{"formula": "HfO2(-111) (monoclinic, hydroxylated, 2.3 terminal OH nm⁻² + 2.3 bridging OH nm⁻²)", "case": "Cl atom (bonded to Nb, and to Hf of the surface; Cl-Nb 2.51 Å, Cl-surface Hf 2.61 Å) of intact adsorbed NbCl5, coverage 0.76 per nm²", "xc": "r²SCAN ΔSCF on r²SCAN+rVV10 geometries", "remark": "not checked against measurements; a bond of the surface opens", "Cl 2p3/2 chemical shift referenced to gas-phase NbCl5, mean of 5 Cl bonded to Nb [eV]": -1.76, "Cl 2p3/2 CLS, initial-state component, relative to Cl bonded to Nb in NbCl5(g), 5-atom mean [eV]": -0.77, "final-state (screening) contribution to the Cl 2p3/2 binding-energy shift relative to Cl bonded to Nb in gaseous NbCl5, averaged over 5 such atoms [eV]": -0.99}